rhombohedral carbon dioxide (CO₂) (R3̄m, rhombohedral), 1.5 GPa by DD-PBE0 -> computed electronic band gap 11.8 eV
Au8Ag3 (C2/m), -3% biaxial strain in the (001) plane by r2SCAN+SOC -> computed electronic band gap 0.0 eV
trigonal NbV₃Se₆Te₂ (P3m1, trigonal) by r2SCAN+D3(BJ) -> computed electronic band gap 0.0 eV
CsClF2 (P63/mmc) by r2SCAN+D3(BJ) -> computed electronic band gap 4.2 eV